First-principles data

At the rev-vdW-DF2 level, MoOI adsorbed on Mo(110) precovered with 6.2 O per nm² (1.12 nm² cell) (remark: the layer rearranges into a higher form than its reference, and a lower one may exist) shows a nearest-neighbor distance from adsorbate Mo to surface Mo of 2.37 Å, a minimum adsorbate–surface I–Mo distance of 2.88 Å, a minimum adsorbate–surface O–Mo distance of 2.14 Å, a r(Mo–I) within the adsorbate of 2.75 Å and a r(Mo–O) within the adsorbate of 2.13 Å.
At the r2SCAN+rVV10 on rev-vdW-DF2 geometries level, an ordered monolayer of the amine C6H7N (R-NH2 → RNH2*, R = phenyl) on pristine TiN(100) (1-molecule cell, 3.74 molecules/nm²) (remark: not checked against measurements) shows an energy of reaction per attached molecule starting from the unfunctionalised substrate and the gas (negative if downhill) of -1.23 eV and a work function of the bare surface of 2.80 eV.